## monoclinic Al3AgAs2Te2 (Pm)
r2SCAN+rVV10 results
total magnetic moment per atom: 0.0 μB per atom

## tetragonal SnHgRb2Te4 (I-42m)
G0W0 with spin-orbit coupling results
theoretical E_g: 1.4 eV

## rhombohedral Cr2Ti2C3 (R-3m)
r²SCAN results
maximum local moment m_max: 2.03 μB
magnetization: 0.00 T
absolute spin polarisation at the Fermi level: 0.00 %
energy by which FM order is favored over the best competing order: -214 meV per magnetic atom

## cubic SnCd24Hg7Se32 (P-43m)
r2SCAN+rVV10 results
total magnetic moment per atom: 0.0 μB per atom

## rhombohedral BiLu3O6 (R-3)
r²SCAN results
ΔE_f: -3.1 eV atom⁻¹

## tetragonal In2Ni9Gd (P4/mbm)
r²SCAN results
total magnetic moment per atom: 0.0 μB per atom

## trigonal GeAs4Te7 (P-3m1), (10-14)-oriented surface
r2SCAN+D4 results
surface energy σ: 0.3 J m-2

## tetragonal In3YS6 (I4_1/amd), spin-unpolarized
r2SCAN+rVV10 results
crystal density: 4.27 g/cm3
crystal binding energy relative to isolated atoms: 4.21 eV atom⁻¹
experiment: In3YS6 (orthorhombic, Pbam): density = 4.38 g/cm³ (directly measured density)